vacancy-compensated Mg-doped Pca2₁ Hf0.5Zr0.5O2, Mg on 3.12% of cation sites and vacancies on 1.56% of O sites, (001) film, +2% biaxial strain, Zr16Hf15MgO63 SQS cell, single domain, axis 1 = long axis, axis 3 ∥ P (fluorite reference) / r²SCAN (remark: not checked against measurements) / piezoelectric constant e33 -1.94 C/m² / piezoelectric constant e31 -3.29 C/m² / piezoelectric constant e32 -2.01 C/m² / piezoelectric constant e15 -0.61 C/m² / piezoelectric constant e24 0.44 C/m²
polar orthorhombic (Pca21) ZrO2, (111) film at -3% biaxial strain, single domain, axis 1 the long one and 3 along the polarization as counted from fluorite / r²SCAN (remark: not checked against measurements) / piezoelectric constant e33 -2.42 C/m² / piezoelectric constant e31 -1.33 C/m² / piezoelectric constant e32 -2.28 C/m² / piezoelectric constant e15 -0.16 C/m² / piezoelectric constant e24 0.81 C/m²
wurtzite GaN with Sr on 8.33% of the cation sites and Ge on 8.33% of the cation sites, stress-free, one quasi-random Ga40Sr4Ge4N48 cell, single domain / GGA-PBEsol (remark: not checked against measurements) / piezoelectric constant e33 0.89 C/m² / piezoelectric constant e31 -0.28 C/m² / piezoelectric constant e15 -0.33 C/m² / piezoelectric constant e31,f of a clamped film -0.55 C/m²
wurtzite AlN doped with Hf (6.25% of cation sites), charge-compensated by cation vacancies (2.08% of cation sites), film orientation (0001), +2% biaxial strain, single quasi-random Al44Hf3N48 supercell, mono-domain / r²SCAN (remark: not checked against measurements) / piezoelectric constant e33 2.15 C/m² / piezoelectric constant e31 -0.45 C/m² / piezoelectric constant e15 -0.17 C/m² / piezoelectric constant e31,f of a clamped film -1.29 C/m²
polar o-phase ZrO2 with Si replacing 12.5% of the cations plane by plane, in adjacent cation planes normal to its a axis, at zero stress, Zr28Si4O64 supercell without domain walls, tensor axes: 1 long axis, 3 along P (P = 0 in fluorite) / r²SCAN (remark: not checked against measurements; functionals disagree widely) / piezoelectric constant e33 -1.28 C/m²
vacancy-compensated Be-doped Pca2₁ ZrO2, Be on 3.12% of cation sites and vacancies on 1.56% of O sites, (001) film, -2% biaxial strain, Zr31BeO63 SQS cell, single domain, axis 1 = long axis, axis 3 ∥ P (fluorite reference) / LDA (remark: not checked against measurements; functionals disagree widely) / piezoelectric constant e33 -1.39 C/m²
In,Ta-codoped polar orthorhombic HfO2 (Pca2₁) with 3.12% In and 3.12% Ta on the cation sites, no applied stress, random alloy modelled by one Hf30InTaO64 SQS, single-domain, axis convention: 1 the longest axis, 3 parallel to P on the fluorite-referenced branch / HSE (remark: not checked against measurements) / piezoelectric constant e33 -1.33 C/m² / piezoelectric constant e31 -2.05 C/m² / piezoelectric constant e32 -1.43 C/m² / piezoelectric constant e15 -0.33 C/m² / piezoelectric constant e24 0.53 C/m²
wurtzite ZnO doped with Sn (4.17% of cation sites), charge-compensated by cation vacancies (4.17% of cation sites), single-domain, fully relaxed Zn44Sn2O48 supercell, one special quasi-random structure / LDA (remark: not checked against measurements; the gap is narrow, which makes responses unsure) / piezoelectric constant e33 1.84 C/m² / piezoelectric constant e31 -0.50 C/m² / piezoelectric constant e15 -0.47 C/m² / piezoelectric constant e31,f of a clamped film -1.55 C/m²
HfO2 (Pca2₁) doped with Te at 3.12% of the cation sublattice, no applied stress, random alloy modelled by one Hf31TeO64 SQS, single-domain, axis convention: 1 the longest axis, 3 parallel to P on the fluorite-referenced branch / r²SCAN+rVV10 (remark: not checked against measurements) / piezoelectric constant e33 -1.23 C/m² / piezoelectric constant e31 -1.58 C/m² / piezoelectric constant e32 -1.35 C/m² / piezoelectric constant e15 -0.24 C/m² / piezoelectric constant e24 0.63 C/m²
wurtzite AlN with Si on 6.25% of the cation sites and compensating vacancies on 2.08% of the cation sites, (0001) film at -2% biaxial strain, one quasi-random Al44Si3N48 cell, single domain / r²SCAN+rVV10 (remark: not checked against measurements) / piezoelectric constant e33 1.18 C/m² / piezoelectric constant e31 -0.70 C/m² / piezoelectric constant e15 -0.47 C/m² / piezoelectric constant e31,f of a clamped film -0.99 C/m²
vacancy-compensated In-doped Pca2₁ HfO2, In on 18.8% of cation sites and vacancies on 4.69% of O sites, no applied stress, random alloy modelled by one Hf26In6O61 SQS, single-domain, axis convention: 1 the longest axis, 3 parallel to P on the fluorite-referenced branch / r²SCAN+rVV10 (remark: not checked against measurements; functionals disagree widely) / piezoelectric constant e33 0.21 C/m²
wurtzite AlN with Be on 25% of the cation sites and Sn on 25% of the cation sites, stress-free, one quasi-random Al24Be12Sn12N48 cell, single domain / r²SCAN+rVV10 (remark: not checked against measurements) / piezoelectric constant e33 1.62 C/m² / piezoelectric constant e31 -0.55 C/m² / piezoelectric constant e15 -0.23 C/m² / piezoelectric constant e31,f of a clamped film -1.08 C/m²
wurtzite GaN with Gd on 33.3% of the cation sites, (0001) film at -3% biaxial strain, one quasi-random Ga32Gd16N48 cell, single domain / LDA (remark: not checked against measurements) / piezoelectric constant e33 0.73 C/m² / piezoelectric constant e31 -0.84 C/m² / piezoelectric constant e15 -0.73 C/m² / piezoelectric constant e31,f of a clamped film -1.18 C/m²
polar orthorhombic (Pca21) HfO2 with Al on 6.25% of the cation sites and compensating vacancies on 1.56% of the O sites, (001) film at -1% biaxial strain, one quasi-random Hf30Al2O63 cell, single domain, axis 1 the long one and 3 along the polarization as counted from fluorite / r²SCAN+rVV10 (remark: not checked against measurements) / piezoelectric constant e33 -1.01 C/m² / piezoelectric constant e31 -1.23 C/m² / piezoelectric constant e32 -1.47 C/m² / piezoelectric constant e15 -0.19 C/m² / piezoelectric constant e24 0.90 C/m²
O-substituted wurtzite AlN (anion-site fraction 6.25%) with compensating cation vacancies (cation-site fraction 2.08%), (0001) film at -1% biaxial strain, Al47N45O3 cell, single domain / LDA (remark: not checked against measurements) / piezoelectric constant e33 1.43 C/m² / piezoelectric constant e31 -0.76 C/m² / piezoelectric constant e15 -0.43 C/m² / piezoelectric constant e31,f of a clamped film -1.17 C/m²
polar orthorhombic (Pca21) ZrO2 with Si on 6.25% of the cation sites, stress-free, one quasi-random Zr30Si2O64 cell, single domain, axis 1 the long one and 3 along the polarization as counted from fluorite / LDA (remark: not checked against measurements) / piezoelectric constant e33 -1.65 C/m² / piezoelectric constant e31 -1.15 C/m² / piezoelectric constant e32 -1.63 C/m² / piezoelectric constant e15 -0.17 C/m² / piezoelectric constant e24 0.98 C/m²
vacancy-compensated Sr-doped Pca2₁ ZrO2, Sr on 3.12% of cation sites and vacancies on 1.56% of O sites, (111) film, -2% biaxial strain, Zr31SrO63 SQS cell, single domain, axis 1 = long axis, axis 3 ∥ P (fluorite reference) / GGA-PBEsol (remark: not checked against measurements) / piezoelectric constant e33 -2.17 C/m² / piezoelectric constant e31 -1.13 C/m² / piezoelectric constant e32 -2.15 C/m² / piezoelectric constant e15 -0.16 C/m² / piezoelectric constant e24 0.73 C/m²
polar orthorhombic (Pca21) HfO2 with Nd on 6.25% of the cation sites and compensating vacancies on 1.56% of the O sites, (001) film at -2% biaxial strain, one quasi-random Hf30Nd2O63 cell, single domain, axis 1 the long one and 3 along the polarization as counted from fluorite / GGA-PBEsol (remark: not checked against measurements) / piezoelectric constant e33 -0.95 C/m² / piezoelectric constant e31 -0.83 C/m² / piezoelectric constant e32 -1.51 C/m² / piezoelectric constant e15 -0.02 C/m² / piezoelectric constant e24 0.79 C/m²
polar orthorhombic (Pca21) Hf0.5Zr0.5O2 with Y on 12.5% of the cation sites, Ti on 6.25% of the cation sites and compensating vacancies on 3.12% of the O sites, stress-free, one quasi-random Hf13Zr13Y4Ti2O62 cell, single domain, axis 1 the long one and 3 along the polarization as counted from fluorite / GGA-PBEsol (remark: not checked against measurements; the polar phase is strongly distorted) / piezoelectric constant e33 -0.62 C/m² / piezoelectric constant e31 -0.49 C/m² / piezoelectric constant e32 -0.61 C/m² / piezoelectric constant e15 0.02 C/m² / piezoelectric constant e24 0.79 C/m²
wurtzite BeO with Zn on 33.3% of the cation sites, stress-free, one quasi-random Be32Zn16O48 cell, single domain / r²SCAN+rVV10 (remark: not checked against measurements) / piezoelectric constant e33 0.68 C/m² / piezoelectric constant e31 -0.39 C/m² / piezoelectric constant e15 -0.25 C/m² / piezoelectric constant e31,f of a clamped film -0.61 C/m²
gadolinium-doped wurtzite GaN (25% of cation sites), single-domain, fully relaxed Ga36Gd12N48 supercell, one special quasi-random structure / r²SCAN (remark: not checked against measurements) / piezoelectric constant e33 1.36 C/m² / piezoelectric constant e31 -0.58 C/m² / piezoelectric constant e15 -0.33 C/m² / piezoelectric constant e31,f of a clamped film -1.18 C/m²
wurtzite GaN with B on 4.17% of the cation sites, (0001) film at +1% biaxial strain, one quasi-random Ga46B2N48 cell, single domain / r²SCAN+rVV10 (remark: not checked against measurements) / piezoelectric constant e33 0.86 C/m² / piezoelectric constant e31 -0.32 C/m² / piezoelectric constant e15 -0.22 C/m² / piezoelectric constant e31,f of a clamped film -0.53 C/m²
polar orthorhombic (Pca21) HfO2 with Al on 3.12% of the cation sites and F on 1.56% of the anion sites, stress-free, one quasi-random Hf31AlO63F cell, single domain, axis 1 the long one and 3 along the polarization as counted from fluorite / HSE (remark: not checked against measurements) / piezoelectric constant e33 -1.34 C/m² / piezoelectric constant e31 -2.18 C/m² / piezoelectric constant e32 -1.50 C/m² / piezoelectric constant e15 -0.42 C/m² / piezoelectric constant e24 0.48 C/m²
polar Pca2₁ orthorhombic HfO2, coherently strained (001) film, -3% biaxial, single ferroelectric domain, 1-axis long, 3-axis parallel to the fluorite-referenced polarization / GGA-PBEsol (remark: not checked against measurements) / piezoelectric constant e33 -0.43 C/m² / piezoelectric constant e31 -0.69 C/m² / piezoelectric constant e32 -1.54 C/m² / piezoelectric constant e15 0.04 C/m² / piezoelectric constant e24 0.89 C/m²